When the reaction MoCp2H2 → C10H11Mo* + H* (by C-H scission; MoCp2H2 = bis(cyclopentadienyl)dihydridomolybdenum) at a full inhibitor layer of acetylacetone (enol) (bound by Hacac → C5H7O2* + ½ H2; 3.3 per nm²), less one molecule per cell, on pristine Mo(110) (1.54 nm² slab cell, gas phase at 10 Pa) is calculated with transition-state theory on rev-vdW-DF2//r2SCAN+rVV10 (remark: not checked against measurements; the top may be a constrained point on the way into the layer; with estimated vibrations), the activation energy for reaction out of the adsorbed state from the Arrhenius equation at 250 °C is 1.76 eV, the log k (base 10, k in s⁻¹) for the surface reaction from the adsorbed state at 250 °C is -5.1, the log10(k_−1/s⁻¹) for the reverse step at 250 °C is 9.5 and the log10 of the reaction probability per impingement at T = 250 °C is -16.5.
We ran r2SCAN meta-GGA on gallium-doped wurtzite Al0.67Sc0.33N (8.33% of cation sites) ((0001) film, -1% biaxial strain, one Al28Sc16Ga4N48 SQS) (remark: not checked against measurements) and found that its ε11^S (static, ⊥ c) is 9.50 and its static dielectric constant parallel to c at constant strain, ε∥^S is 12.32.
We ran r2SCAN-D4//PBE0-D3(BJ) on the gas-phase reaction SeH(NH2) → SeH + NH2 (remark: not checked against measurements) and found that its bond dissociation enthalpy (BDE) at 298 K is 221.7 kJ mol⁻¹.
When a Zn atom (bonded to 4 O; 3.46 Å from the defect) at an O vacancy holding one H (charge +1; as H on metal; the missing O was bonded to 1 In and 3 Zn; nearest metals Zn at 2.0 Å, Zn at 2.0 Å, In at 2.4 Å, Zn at 2.4 Å and Zn at 3.2 Å) in amorphous In-Zn oxide (In:Zn = 1:3) is calculated with r2SCAN meta-GGA (remark: not checked against measurements; a learned potential made the glass; without the cell's charged background, about 0.2 eV higher per unit of positive charge; with the core hole its sign may differ), the initial-state Zn 1s core-level shift (CLS) from the mean Zn binding energy in the defect-free film is 0.15 eV and the ΔEB(Zn 1s, initial state) with respect to the same site in the defect-free cell is 0.06 eV.